Calculated properties

Crystal & Symmetry & Case & Method & Remark & Result \\
\hline
cubic IrAl & Pm-3m & interstitial iridium, (Ir-Ir)_Ir dumbbell interstitial, ~⟨101⟩ orientation & PBEsol + dilute-defect thermodynamics with r2SCAN vibrations & not checked against measurements; pairs of vacancies form at almost no cost in this crystal & base-10 logarithm of the equilibrium number of defects per lattice site at 400 °C in the stoichiometric compound -52.6; base-10 logarithm of the equilibrium number of defects per lattice site at 400 °C in off-stoichiometric material with 0.2 at.% excess aluminum -53.3; base-10 logarithm of the equilibrium number of defects per lattice site at 400 °C in off-stoichiometric material with 0.2 at.% excess iridium -51.9 \\
Cu & Fm-3m & Cu vacancy & RPBE + dilute-defect thermodynamics with r2SCAN vibrations & the same calculation in r2SCAN missed its lab check on diffusion in compounds, but not in pure metals & log10 of the equilibrium defect site fraction at 400 °C (per lattice site) -7.1 \\
CoSi & P213 & interstitial Co, in an open site, not as a dumbbell, lowest such form found & RPBE + dilute-defect thermodynamics with r2SCAN vibrations & not checked against measurements; the vibrations' electronic state is unsure & base-10 logarithm of the equilibrium number of defects per lattice site at 400 °C in the stoichiometric compound -28.0; base-10 logarithm of the equilibrium number of defects per lattice site at 400 °C in off-stoichiometric material with 0.2 at.% excess cobalt -25.2; base-10 logarithm of the equilibrium number of defects per lattice site at 400 °C in off-stoichiometric material with 0.2 at.% excess silicon -33.6 \\
Al3Hf & I4/mmm & interstitial Al, Al-Al dumbbell on Al's site, oriented about ⟨001⟩, D022 structure & PBEsol + dilute-defect thermodynamics with r2SCAN vibrations & not checked against measurements & base-10 logarithm of the equilibrium number of defects per lattice site at 400 °C in the stoichiometric compound -8.2; base-10 logarithm of the equilibrium number of defects per lattice site at 400 °C in off-stoichiometric material with 0.2 at.% excess aluminum -5.7; base-10 logarithm of the equilibrium number of defects per lattice site at 400 °C in off-stoichiometric material with 0.2 at.% excess hafnium -9.8 \\
cubic RhAl & Pm-3m & rhodium-on-aluminum antisite & RPBE + dilute-defect thermodynamics with r2SCAN vibrations & not checked against measurements & base-10 logarithm of the equilibrium number of defects per lattice site at 400 °C in the stoichiometric compound -15.3; base-10 logarithm of the equilibrium number of defects per lattice site at 400 °C in off-stoichiometric material with 0.2 at.% excess aluminum -24.7; base-10 logarithm of the equilibrium number of defects per lattice site at 400 °C in off-stoichiometric material with 0.2 at.% excess rhodium -5.9 \\
Mo5Si3 & I4/mcm & Si on Mo's site, site of multiplicity 16 and symmetry m.. & RPBE + dilute-defect thermodynamics with r2SCAN vibrations & not checked against measurements & base-10 logarithm of the equilibrium number of defects per lattice site at 400 °C in the stoichiometric compound -14.1; base-10 logarithm of the equilibrium number of defects per lattice site at 400 °C in off-stoichiometric material with 0.2 at.% excess molybdenum -19.4; base-10 logarithm of the equilibrium number of defects per lattice site at 400 °C in off-stoichiometric material with 0.2 at.% excess silicon -7.7 \\
Pd2Si & P-62m & Pd on Si's site, site of multiplicity 1 and symmetry -62m & PBEsol + dilute-defect thermodynamics with r2SCAN vibrations & not checked against measurements; the vibrations may not be converged with the k-points; the crystal distorts easily, so it may depend on the cell; may be far off, as the crystal is nearly unstable & base-10 logarithm of the equilibrium number of defects per lattice site at 400 °C in the stoichiometric compound -27.7; base-10 logarithm of the equilibrium number of defects per lattice site at 400 °C in off-stoichiometric material with 0.2 at.% excess palladium -16.7; base-10 logarithm of the equilibrium number of defects per lattice site at 400 °C in off-stoichiometric material with 0.2 at.% excess silicon -38.9 \\
tetragonal Al4Ca & I4/mmm & calcium-on-aluminum antisite, site of multiplicity 4 and symmetry -4m2 & RPBE + dilute-defect thermodynamics with r2SCAN vibrations & not checked against measurements & base-10 logarithm of the equilibrium number of defects per lattice site at 400 °C in the stoichiometric compound -16.3; base-10 logarithm of the equilibrium number of defects per lattice site at 400 °C in off-stoichiometric material with 0.2 at.% excess aluminum -19.2; base-10 logarithm of the equilibrium number of defects per lattice site at 400 °C in off-stoichiometric material with 0.2 at.% excess calcium -3.1 \\
cubic RhSi & P213 & Si_Rh antisite paired with an Rh interstitial, most stable configuration found & RPBE + dilute-defect thermodynamics with r2SCAN vibrations & not checked against measurements & base-10 logarithm of the equilibrium number of defects per lattice site at 400 °C in the stoichiometric compound -30.5; base-10 logarithm of the equilibrium number of defects per lattice site at 400 °C in off-stoichiometric material with 0.2 at.% excess rhodium -35.0; base-10 logarithm of the equilibrium number of defects per lattice site at 400 °C in off-stoichiometric material with 0.2 at.% excess silicon -25.9 \\
orthorhombic Ru2Si & Pnma & ruthenium monovacancy, Wyckoff multiplicity 4, site symmetry .m., lowest-energy configuration found & RPBE + dilute-defect thermodynamics with r2SCAN vibrations & the same calculation in r2SCAN missed its lab check on diffusion in compounds & base-10 logarithm of the equilibrium number of defects per lattice site at 400 °C in the stoichiometric compound -9.9; base-10 logarithm of the equilibrium number of defects per lattice site at 400 °C in off-stoichiometric material with 0.2 at.% excess ruthenium -11.3; base-10 logarithm of the equilibrium number of defects per lattice site at 400 °C in off-stoichiometric material with 0.2 at.% excess silicon -8.4 \\
cubic RuSi & Pm-3m & silicon-on-ruthenium antisite & r2SCAN + dilute-defect thermodynamics with r2SCAN vibrations & not checked against measurements & base-10 logarithm of the equilibrium number of defects per lattice site at 400 °C in the stoichiometric compound -19.7; base-10 logarithm of the equilibrium number of defects per lattice site at 400 °C in off-stoichiometric material with 0.2 at.% excess ruthenium -20.5; base-10 logarithm of the equilibrium number of defects per lattice site at 400 °C in off-stoichiometric material with 0.2 at.% excess silicon -18.8 \\
orthorhombic Al3Ni & Pnma & interstitial nickel, in an interstitial hole (non-split), lowest formation energy among the sites found & r2SCAN + dilute-defect thermodynamics with r2SCAN vibrations & not checked against measurements & base-10 logarithm of the equilibrium number of defects per lattice site at 400 °C in the stoichiometric compound -8.5; base-10 logarithm of the equilibrium number of defects per lattice site at 400 °C in off-stoichiometric material with 0.2 at.% excess aluminum -13.6; base-10 logarithm of the equilibrium number of defects per lattice site at 400 °C in off-stoichiometric material with 0.2 at.% excess nickel -4.6 \\
orthorhombic CaSi & Cmcm & silicon-on-calcium antisite & RPBE + dilute-defect thermodynamics with r2SCAN vibrations & not checked against measurements & base-10 logarithm of the equilibrium number of defects per lattice site at 400 °C in the stoichiometric compound -13.1; base-10 logarithm of the equilibrium number of defects per lattice site at 400 °C in off-stoichiometric material with 0.2 at.% excess calcium -25.6; base-10 logarithm of the equilibrium number of defects per lattice site at 400 °C in off-stoichiometric material with 0.2 at.% excess silicon -2.7 \\
trigonal Ni2Al3 & P-3m1 & nickel-on-aluminum antisite, Wyckoff site with 1 equivalent positions per conventional cell, oriented site-symmetry symbol -3m. & PBEsol + dilute-defect thermodynamics with r2SCAN vibrations & not checked against measurements & base-10 logarithm of the equilibrium number of defects per lattice site at 400 °C in the stoichiometric compound -20.2; base-10 logarithm of the equilibrium number of defects per lattice site at 400 °C in off-stoichiometric material with 0.2 at.% excess aluminum -21.8; base-10 logarithm of the equilibrium number of defects per lattice site at 400 °C in off-stoichiometric material with 0.2 at.% excess nickel -17.8 \\
Al3Ti & I4/mmm & Ti on Al's site paired with interstitial Al, lowest such form found, D022 structure & PBEsol + dilute-defect thermodynamics with r2SCAN vibrations & not checked against measurements & base-10 logarithm of the equilibrium number of defects per lattice site at 400 °C in the stoichiometric compound -27.5; base-10 logarithm of the equilibrium number of defects per lattice site at 400 °C in off-stoichiometric material with 0.2 at.% excess aluminum -32.5; base-10 logarithm of the equilibrium number of defects per lattice site at 400 °C in off-stoichiometric material with 0.2 at.% excess titanium -22.6 \\
tetragonal Zr2Si & I4/mcm & silicon monovacancy & RPBE + dilute-defect thermodynamics with r2SCAN vibrations & the same calculation in r2SCAN missed its lab check on diffusion in compounds & base-10 logarithm of the equilibrium number of defects per lattice site at 400 °C in the stoichiometric compound -16.4; base-10 logarithm of the equilibrium number of defects per lattice site at 400 °C in off-stoichiometric material with 0.2 at.% excess silicon -25.7; base-10 logarithm of the equilibrium number of defects per lattice site at 400 °C in off-stoichiometric material with 0.2 at.% excess zirconium -4.0 \\